Computed values

trigonal W2CrSi2C5 [P3m1, No. 156], on the lattice of W2HfSi2C5 by r2SCAN meta-GGA -> density of states within about 0.2 eV of the Fermi level 0.354 states/eV per atom, spin polarisation near the Fermi level -23.35 %, largest spin moment on one atom 2.050 μB
hexagonal Sc3Ag2Zn3 [P-62m, No. 189] by r²SCAN+SOC -> density of states within about 0.2 eV of the Fermi level 0.800 states/eV per atom
Mg3Pt2Au [P4/mmm], +0.75% biaxial strain in the (110) plane by AM05 -> density of states within about 0.2 eV of the Fermi level 0.247 states/eV per atom, energy relative to the unstrained cell 0.994 meV/atom, mean in-plane stress, positive in tension 1.313 GPa
hexagonal WCuSe2 [P63mc, No. 186] by GGA-PBEsol -> density of states within about 0.2 eV of the Fermi level 0.395 states/eV per atom
rhombohedral V2O3, -3.6% biaxial strain in the (10-10) plane, other dimensions held by GGA-PBEsol -> density of states within about 0.2 eV of the Fermi level 0.418 states/eV per atom, spin polarisation near the Fermi level 22.48 %, largest spin moment on one atom 0.776 μB [experiment: unstrained V2O3 (R-3c): ordered moment = 1.2 μB (for V)]
rhombohedral ordered In0.5Ga0.5P0.5Sb0.5 [R3m, No. 160], +3.6% uniaxial strain along [0001], other dimensions held by HSE06 hybrid DFT -> density of states within about 0.2 eV of the Fermi level 0.040 states/eV per atom, energy relative to the unstrained cell 12.84 meV/atom, uniaxial stress, positive in tension 4.056 GPa
tetragonal Si3CGe2 [I-4m2, No. 119], -1.2% uniaxial strain along [110] by GGA-PBEsol -> density of states within about 0.2 eV of the Fermi level 0.095 states/eV per atom, energy relative to the unstrained cell 0.986 meV/atom, uniaxial stress, positive in tension -1.499 GPa
tetragonal AgCu5 [P4/mmm, No. 123], +0.75% uniaxial strain along [110] by GGA-PBEsol -> density of states within about 0.2 eV of the Fermi level 0.301 states/eV per atom, energy relative to the unstrained cell 0.162 meV/atom, uniaxial stress, positive in tension 0.714 GPa
AuGeAs [P3m1] by HSE06 hybrid DFT -> density of states within about 0.2 eV of the Fermi level 0.350 states/eV per atom, mean Fermi velocity 11.41 10⁵ m/s
orthorhombic ordered LaP0.75Sb0.25 [Cmmm, No. 65], on the lattice of Y4P3Sb by GGA-PBEsol -> density of states within about 0.2 eV of the Fermi level 0.176 states/eV per atom
tetragonal TiIr2Au [P4/mmm, No. 123], on the lattice of TiIr2Cu by r2SCAN meta-GGA -> density of states within about 0.2 eV of the Fermi level 0.533 states/eV per atom, mean Fermi velocity 4.550 10⁵ m/s, Drude plasma energy (mean over directions) 5.065 eV, Drude plasma energy (in the basal plane) 5.258 eV, Drude plasma energy (along c) 4.657 eV, resistivity times mean free path, ρλ (mean over directions) 10.24 10⁻¹⁶ Ω m²
orthorhombic BaAg2MoS4 [I222, No. 23] by BEEF-vdW (remark: not the ground state) -> density of states within about 0.2 eV of the Fermi level 0.063 states/eV per atom, spin polarisation near the Fermi level 20.71 %, largest spin moment on one atom 1.450 μB
CaZn2Ga3 [P6/mmm] by WC -> density of states within about 0.2 eV of the Fermi level 0.377 states/eV per atom
tetragonal RhPt [P4/nmm, No. 129] by WC -> density of states within about 0.2 eV of the Fermi level 1.689 states/eV per atom, mean Fermi velocity 3.377 10⁵ m/s
cubic HfTiMoPd [F-43m, No. 216], on the lattice of HfTiMoCu by r²SCAN+rVV10 -> density of states within about 0.2 eV of the Fermi level 0.389 states/eV per atom, mean Fermi velocity 4.122 10⁵ m/s
orthorhombic ordered W0.5Mo0.5Rh [Pmmm, No. 47] by HSE06 hybrid DFT -> density of states within about 0.2 eV of the Fermi level 0.380 states/eV per atom, shear modulus (Hill average) 177.0 GPa, Young's modulus (Hill average) 448.1 GPa, Poisson's ratio (Hill average) 0.266, longitudinal speed of sound in a polycrystal 6.282 km/s, transverse speed of sound in a polycrystal 3.549 km/s
IrNiIn4 [P4/mmm] by HISS -> density of states within about 0.2 eV of the Fermi level 0.364 states/eV per atom
monoclinic Ca2AuZn3 [Cm, No. 8] by HSEsol+SOC -> density of states within about 0.2 eV of the Fermi level 0.446 states/eV per atom
Hf2InN [P63/mmc] by HSE06 hybrid DFT -> density of states within about 0.2 eV of the Fermi level 0.320 states/eV per atom
VRh [Cmmm], +1.6% uniaxial strain along [001] by GGA-PBEsol -> density of states within about 0.2 eV of the Fermi level 0.822 states/eV per atom, mean Fermi velocity 2.611 10⁵ m/s, energy relative to the unstrained cell 3.394 meV/atom, uniaxial stress, positive in tension 5.102 GPa
tetragonal LaScPt2Zn [I-4m2, No. 119] by HISS -> density of states within about 0.2 eV of the Fermi level 0.490 states/eV per atom
tetragonal Ga4AlN4As [I-4m2, No. 119], at 20 GPa by HSE12 -> density of states within about 0.2 eV of the Fermi level 0.022 states/eV per atom
monoclinic CaNi3ZnAl [P2/m, No. 10] by optB88-vdW -> density of states within about 0.2 eV of the Fermi level 0.547 states/eV per atom
orthorhombic Ca3Pd2 [Immm, No. 71] by r2SCAN meta-GGA -> density of states within about 0.2 eV of the Fermi level 0.450 states/eV per atom, Drude plasma energy (mean over directions) 3.944 eV, resistivity times mean free path, ρλ (mean over directions) 19.50 10⁻¹⁶ Ω m²